formula  symmetry  method  result
IrPd5  P-6m2  DFT-r2SCAN  shortest Ir–Pd distance 2.74 Å; smallest palladium–palladium separation d$_{min}$ 2.74 Å
monoclinic Zn$_3$Mn$_4$V$_2$C$_3$  C2/c, monoclinic  DFT-r2SCAN  shortest V–C distance 1.96 Å; shortest Mn–C distance 2.00 Å; shortest Mn–Zn distance 2.66 Å
tetragonal YCa$_5$  P4/mmm, tetragonal  DFT-r2SCAN  shortest Ca–Y distance 3.73 Å; smallest calcium–calcium separation d$_{min}$ 3.88 Å
monoclinic La$_6$Ge$_2$C  P2$_1$/c, monoclinic  DFT-r2SCAN  shortest La–C distance 2.60 Å; shortest La–Ge distance 3.10 Å
monoclinic Co$_4$MgO$_8$  C2/m, monoclinic  r2SCAN+U  shortest Co–O distance 1.85 Å; shortest Mg–O distance 2.12 Å
Rb2BaPbBr6  P21/c  r2SCAN+rVV10  shortest Pb–Br distance 3.01 Å; shortest Ba–Br distance 3.17 Å; shortest Rb–Br distance 3.39 Å
monoclinic CoNaRbI$_4$  P2$_1$/m, monoclinic  r2SCAN+U+rVV10  shortest Co–I distance 2.59 Å; shortest Na–I distance 3.13 Å; shortest Rb–I distance 3.55 Å
orthorhombic GaSc$_3$S  Pnma, orthorhombic  DFT-r2SCAN  shortest Sc–S distance 2.48 Å; shortest Sc–Ga distance 2.88 Å
monoclinic C$_{18}$H$_{20}$N$_6$O$_{10}$  C2, monoclinic  r2SCAN+rVV10  shortest H–O distance 0.98 Å; shortest H–N distance 1.03 Å; shortest C–H distance 1.08 Å; shortest C–O distance 1.23 Å; shortest O–N distance 1.23 Å; shortest C–N distance 1.29 Å
trigonal Al$_{12}$Cu$_7$Sr$_2$  P-3, trigonal  DFT-r2SCAN  shortest Cu–Al distance 2.47 Å; shortest Sr–Cu distance 3.18 Å
rhombohedral ordered NaMg$_{0.5}$Cd$_{0.5}$Cl$_3$  R3, rhombohedral  DFT-r2SCAN  shortest Mg–Cl distance 2.49 Å; shortest Cd–Cl distance 2.60 Å; shortest Na–Cl distance 2.73 Å
CaNi2P4  Fddd  DFT-r2SCAN  shortest Ni–P distance 2.19 Å; shortest Ca–P distance 3.06 Å
GeSCl2  Pnna  r2SCAN+rVV10  shortest Ge–Cl distance 2.13 Å; shortest Ge–S distance 2.21 Å
tetragonal Sn$_4$Au$_3$MgLa$_2$  P-4m2, tetragonal  DFT-r2SCAN  shortest Au–Sn distance 2.65 Å; shortest Mg–Sn distance 2.82 Å; shortest La–Sn distance 3.48 Å
monoclinic C$_{20}$H$_{14}$Br$_2$  P2$_1$/c, monoclinic  r2SCAN+rVV10  shortest C–H distance 1.08 Å; smallest carbon–carbon separation d$_{min}$ 1.37 Å; shortest C–Br distance 1.90 Å
orthorhombic In$_3$AgSr  Cmcm, orthorhombic  DFT-r2SCAN  shortest Ag–In distance 2.70 Å; shortest Sr–In distance 3.51 Å
DyNiGa  Pnma  DFT-r2SCAN  shortest Ni–Ga distance 2.48 Å; shortest Dy–Ni distance 2.80 Å
cubic CoCu$_2$O$_4$  Fd-3m, cubic  r2SCAN+U  shortest Co–O distance 1.93 Å; shortest Cu–O distance 1.99 Å
Ba6Ni7F26  Immm  r2SCAN+U  shortest Ni–F distance 1.95 Å; shortest Ba–F distance 2.59 Å
FePt3  Pmmn  DFT-r2SCAN  smallest platinum–platinum separation d$_{min}$ 2.72 Å; shortest Fe–Pt distance 2.74 Å
tetragonal CuPdZrSi$_2$  I-4m2, tetragonal  DFT-r2SCAN  smallest silicon–silicon separation d$_{min}$ 2.29 Å; shortest Cu–Si distance 2.39 Å; shortest Pd–Si distance 2.39 Å; shortest Zr–Si distance 2.93 Å
Cd1 O8 Sr1 Tc2  I-4  DFT-r2SCAN  shortest Tc–O distance 1.77 Å; shortest Cd–O distance 2.42 Å; shortest Sr–O distance 2.50 Å
FeSc2S4  Fd-3m  DFT-r2SCAN  shortest Fe–S distance 2.35 Å; shortest Sc–S distance 2.58 Å
Nb3Te2Se4  P3m1  r2SCAN+rVV10  shortest Nb–Se distance 2.62 Å; shortest Nb–Te distance 2.78 Å
orthorhombic NpSiH  Cmcm, orthorhombic  DFT-r2SCAN  shortest Np–H distance 2.31 Å; smallest silicon–silicon separation d$_{min}$ 2.39 Å
tetragonal NiFeYSi$_2$  I-4m2, tetragonal  DFT-r2SCAN  shortest Fe–Si distance 2.30 Å; shortest Ni–Si distance 2.30 Å; shortest Y–Si distance 3.07 Å
TaNiSe2  P21/c  r2SCAN+rVV10  shortest Ni–Se distance 2.37 Å; shortest Ta–Se distance 2.58 Å
cubic PdAgK$_2$F$_6$  Fm-3m, cubic  DFT-r2SCAN  shortest Pd–F distance 2.06 Å; shortest Ag–F distance 2.24 Å; shortest K–F distance 3.04 Å
C3H4N4O2  P21/c  r2SCAN+rVV10  shortest H–O distance 1.01 Å; shortest H–N distance 1.04 Å; shortest C–H distance 1.09 Å; shortest C–O distance 1.21 Å; smallest nitrogen–nitrogen separation d$_{min}$ 1.29 Å; shortest C–N distance 1.33 Å
K4PoO4  P-1  DFT-r2SCAN  shortest Po–O distance 2.01 Å; shortest K–O distance 2.60 Å
orthorhombic K$_2$Na$_2$Sb$_2$F$_{10}$·3H$_2$O  Cmcm, orthorhombic  DFT-r2SCAN  shortest O–H distance 0.97 Å; shortest H–F distance 1.98 Å; shortest Sb–F distance 2.00 Å; shortest Na–F distance 2.23 Å; shortest K–F distance 2.71 Å
triclinic Mn$_2$NbV$_3$P$_6$O$_{24}$  P1, triclinic  r2SCAN+U  shortest P–O distance 1.49 Å; shortest Nb–O distance 1.91 Å; shortest V–O distance 1.92 Å; shortest Mn–O distance 2.16 Å